{"formula": "BeZnSi2N4", "sg": "No. 82", "xc": "r²SCAN", "formation energy per atom [eV atom⁻¹]": -1.1}
{"formula": "Bi3CuLa5", "sg": "No. 193", "xc": "r²SCAN", "formation energy per atom [eV atom⁻¹]": -0.9}